Computed values

Ti2Nb2CN3 [P4mm], (110) surface, 8.7 Å film | PET-OMat-S (machine-learned potential) | surface energy: 0.96 J/m²
Rb2SiH5F(100) surface [I4mm], t_film = 5.7 Å | DFT (r2SCAN) | surface energy: 0.22 J/m²
RbK4CuSb2(11-20) surface [R-3m], t_film = 11.8 Å | DFT (r2SCAN) | surface energy: 0.33 J/m²
β-CsBiS2(001) surface, t_film = 7.2 Å | PBEsol+D3(BJ) (remark: doubtful: it includes the strain energy of another functional's geometry) | surface energy: 0.43 J/m²
Rh3Ga [Pm-3m], (111) surface, 6.6 Å film | DFT-PBEsol | surface energy: 1.75 J/m²
Ca3N2 (calcium nitride) [P-3m1], (11-20) face, t_film = 5.8 Å | PET-MAD-S 1.6 (machine-learned potential) | surface energy: 1.31 J/m²
Y2CF2 [P-3m1], (11-20) surface, 7.3 Å film | HSE03+SOC (remark: doubtful: it includes the strain energy of another functional's geometry) | surface energy: 1.46 J/m²
ZrAuCu [I4mm], (100) surface, 6.8 Å film | MACE-MPA-0 (machine-learned potential) | surface energy: 1.61 J/m²
LiAlSi2O6 [C2/c], (001) surface, 7.4 Å film | hybrid DFT (HSE06) | surface energy: 1.51 J/m²
Zr2TiGa2(101) surface [P4/mbm], t_film = 6.6 Å | PET-OMat-S (machine-learned potential) | surface energy: 1.76 J/m²
ScTaGa(001) surface [P4/nmm], t_film = 14.9 Å | hybrid DFT (HSE06) (remark: doubtful: it includes the strain energy of another functional's geometry) | surface energy: 1.00 J/m²
BaGa(11-20) surface [P6_3/mmc], t_film = 16.8 Å | BEEF-vdW (remark: doubtful: it includes the strain energy of another functional's geometry) | surface energy: 0.53 J/m²
SrMg2Zn2(100) surface [I4/mmm], t_film = 11.0 Å | r²SCAN+rVV10 | surface energy: 0.91 J/m²
Ca2PdAu(110) surface [Fm-3m], t_film = 12.5 Å | r²SCAN+SOC | surface energy: 0.75 J/m²
Ge5S2SeTe2(010) surface [Cm], t_film = 4.0 Å | hybrid DFT (HSE06) (remark: doubtful: it includes the strain energy of another functional's geometry) | surface energy: 0.09 J/m²
Sr2V2O7 [C2/m], (110) surface, 5.9 Å film | DFT-PBEsol | surface energy: 0.57 J/m²